Simulation summary

RPBE//rev-vdW-DF2 predicts that the reaction RuO(dmpd)* → Ru(dmpd)* + O* on Ru(10-11) (dmpd: 2,4-dimethylpentadienyl) (remark: this method puts whole depositions too far uphill) has a reaction energy (each species adsorbed separately) of -0.35 eV. r2SCAN+rVV10 gives the reaction [C4H10O2Si]H* + MoO2Cl2 → [C4H10O2Si]MoO2Cl* + HCl at a full inhibitor layer of butyltrihydroxysilane (bound by Si(nBu)(OH)3 + H* → SiC4H11O2* + H2O; 2.8 per nm²), less one molecule per cell, on amorphous SiO2 with 4.1 OH/nm² (cell footprint 1.45 nm²) (remark: not checked against measurements; one patch of a glass that a learned potential made; the separated products may be too high; the slab has a lower form) a reaction energy (from the separated reactants to the separated products) of -0.29 eV.